Calculated properties

[r2SCAN] NiAs-type TiSe (space group P6_3/mmc, #194): maximum local magnetic moment = 1.02 μB, saturation magnetization = 0.00 T, absolute value of the spin polarization at EF = 0.0 %, energy advantage of parallel spin alignment over the best alternative arrangement = -72 meV per magnetic atom
[r2SCAN] tetragonal Lu5Y2Pd4Ag2 (space group I4/mmm, #139) (remark: the magnetic order is undecided): maximum local magnetic moment = 0.22 μB, saturation magnetization = 0.04 T, absolute value of the spin polarization at EF = 0.0 %, energy advantage of parallel spin alignment over the best alternative arrangement = -2 meV per magnetic atom
[r2SCAN+rVV10] hexagonal VAs (space group P6_3/mmc, #194): maximum local magnetic moment = 1.53 μB, saturation magnetization = 0.00 T, absolute value of the spin polarization at EF = 0.0 %
[r2SCAN+U] tetragonal Li2CrO3 (space group I4/mmm, #139): maximum local magnetic moment = 1.85 μB, saturation magnetization = 0.00 T, absolute value of the spin polarization at EF = 0.0 %, energy advantage of parallel spin alignment over the best alternative arrangement = -18 meV per magnetic atom
[r2SCAN] rhombohedral La2Zn2I (space group R-3m, #166): maximum local magnetic moment = 0.16 μB, saturation magnetization = 0.00 T, absolute value of the spin polarization at EF = 0.0 %, energy advantage of parallel spin alignment over the best alternative arrangement = -4 meV per magnetic atom
[r2SCAN+U] orthorhombic FeF2 (space group Pbca, #61): maximum local magnetic moment = 3.47 μB, saturation magnetization = 0.00 T, energy advantage of parallel spin alignment over the best alternative arrangement = -15 meV per magnetic atom; vs experimental value: FeF2 (P42/mnm): ordered moment 4 μB (for Fe, 23 K); FeF2 (amorphous): saturation moment per atom 1.3 μB (film, approximate; saturated at high field, below 21 K, magnetization)
[r2SCAN+rVV10] tetragonal Mn3GeS4 (space group I4/mmm, #139): maximum local magnetic moment = 4.30 μB, saturation magnetization = 0.00 T, energy advantage of parallel spin alignment over the best alternative arrangement = -102 meV per magnetic atom
[r2SCAN] tetragonal La6YTh (space group P4/mmm, #123): maximum local magnetic moment = 0.58 μB
[r2SCAN] W2MnB2 (space group P4/mbm): maximum local magnetic moment = 2.42 μB, saturation magnetization = 0.00 T, absolute value of the spin polarization at EF = 0.0 %, energy advantage of parallel spin alignment over the best alternative arrangement = -36 meV per magnetic atom
[r2SCAN+rVV10] hexagonal TaCoSi (space group P-62m, #189): maximum local magnetic moment = 0.60 μB, saturation magnetization = 0.18 T, absolute value of the spin polarization at EF = 24 %, energy advantage of parallel spin alignment over the best alternative arrangement = 3 meV per magnetic atom
[r2SCAN] rhombohedral Sc9B4C3 (space group R-3m, #166): maximum local magnetic moment = 0.07 μB, saturation magnetization = 0.01 T, absolute value of the spin polarization at EF = 5 %, energy advantage of parallel spin alignment over the best alternative arrangement = 5 meV per magnetic atom
[r2SCAN] hexagonal HgAlO2 (space group P6_3/mmc, #194) (remark: the magnetic order is undecided): maximum local magnetic moment = 0.08 μB, saturation magnetization = 0.06 T, absolute value of the spin polarization at EF = 17 %, energy advantage of parallel spin alignment over the best alternative arrangement = 2 meV per magnetic atom
[r2SCAN+rVV10] rhombohedral Pb4Ta5Te2Se8 (space group R3m, #160) (remark: the magnetic order is undecided): maximum local magnetic moment = 0.07 μB, saturation magnetization = 0.00 T, absolute value of the spin polarization at EF = 0.0 %, energy advantage of parallel spin alignment over the best alternative arrangement = 2 meV per magnetic atom
[r2SCAN] hexagonal CsRh3Bi5 (space group P6/mmm, #191) (remark: the magnetic order is undecided): maximum local magnetic moment = 0.14 μB, saturation magnetization = 0.02 T, absolute value of the spin polarization at EF = 62 %, energy advantage of parallel spin alignment over the best alternative arrangement = 3 meV per magnetic atom
[r2SCAN] tetragonal SrLaTc4Si4 (space group P4/mmm, #123) (remark: the magnetic order is undecided): maximum local magnetic moment = 0.34 μB, saturation magnetization = 0.00 T, absolute value of the spin polarization at EF = 0.0 %, energy advantage of parallel spin alignment over the best alternative arrangement = -4 meV per magnetic atom
[r2SCAN] Cu3Au-type La3In (remark: the magnetic order is undecided): maximum local magnetic moment = 0.21 μB, saturation magnetization = 0.08 T, absolute value of the spin polarization at EF = 16 %, energy advantage of parallel spin alignment over the best alternative arrangement = 2.2 meV per magnetic atom
[r2SCAN+U] Li3UO4 (space group C2/m): maximum local magnetic moment = 0.84 μB, saturation magnetization = 0.00 T, energy advantage of parallel spin alignment over the best alternative arrangement = -6 meV per magnetic atom
[HSE06+D3] alabandite (MnS): maximum local magnetic moment = 4.37 μB, saturation magnetization = 0.00 T, energy advantage of parallel spin alignment over the best alternative arrangement = -96 meV per magnetic atom; vs experimental value: ordered moment 5 μB (α, for Mn, 4.2 K)
[r2SCAN] cubic LiGdIrH6 (space group F-43m, #216) (remark: the magnetic order is undecided): maximum local magnetic moment = 6.88 μB, saturation magnetization = 0.00 T, absolute value of the spin polarization at EF = 0.0 %, energy advantage of parallel spin alignment over the best alternative arrangement = -3.8 meV per magnetic atom
[r2SCAN] hexagonal NbTe2 (space group P6_3/mmc, #194) (remark: the magnetic order is undecided): maximum local magnetic moment = 0.67 μB, saturation magnetization = 0.00 T, absolute value of the spin polarization at EF = 0.0 %, energy advantage of parallel spin alignment over the best alternative arrangement = 0.0 meV per magnetic atom
[r2SCAN+rVV10] tetragonal CaTcSi (space group P4/nmm, #129) (remark: the magnetic order is undecided): maximum local magnetic moment = 0.72 μB, saturation magnetization = 0.00 T, absolute value of the spin polarization at EF = 0.0 %, energy advantage of parallel spin alignment over the best alternative arrangement = -1 meV per magnetic atom
[r2SCAN] tetragonal VFeCo (space group I4mm, #107): maximum local magnetic moment = 2.67 μB, saturation magnetization = 0.94 T, absolute value of the spin polarization at EF = 47 %
[r2SCAN] cubic LiSc2Ga (space group Fm-3m, #225) (remark: the magnetic order is undecided): maximum local magnetic moment = 0.11 μB, saturation magnetization = 0.06 T, absolute value of the spin polarization at EF = 15 %, energy advantage of parallel spin alignment over the best alternative arrangement = 0.8 meV per magnetic atom
[r2SCAN+rVV10] NiSeO4 (space group Cmcm): maximum local magnetic moment = 1.65 μB, saturation magnetization = 0.00 T, energy advantage of parallel spin alignment over the best alternative arrangement = -22 meV per magnetic atom